Calculated properties

Ga(OH)F(H₂O)–NHGa(OH)₂(H₂O) + H₃O⁺(aq) (Ga–N acid hydrolysis, GaN cluster model), hydrolytic pathway, 1 M etchant, 3 added explicit waters by ωB97M-V/C-PCM//B3LYP-D4 (remark: this method missed its lab check; the metal has fewer neighbors than in many solids, so may react far more easily than its film; the metal may hold too few waters; ωB97M-V's barriers on metals are below measured ones; forms with a further bridge, which can be much lower, were left out) -> Gibbs energy barrier at 25 °C (largest rise from the reactants or any minimum reached first) 64.2 kJ/mol, log10 of the Eyring rate per bond in s⁻¹ (25 °C, 1 mol/L of etchant) 1.6
Si-Si bond rupture of SiF₂-Si under attack by OH⁻ (with N(CH₃)₄⁺) in aqueous solution, on an edge of a ten-atom cage of silicon with H caps, as on a (100) face (cluster model), 3 additional explicit water molecules, 1 M preassociated etchant, alternative associative pathway, not the lowest path found by r2SCAN-D4/SMD//B3LYP-D4 (remark: this method missed its lab check; rough, as a constrained structure stands in for a saddle) -> Gibbs energy barrier at 25 °C (largest rise from the reactants or any minimum reached first) 42.3 kJ/mol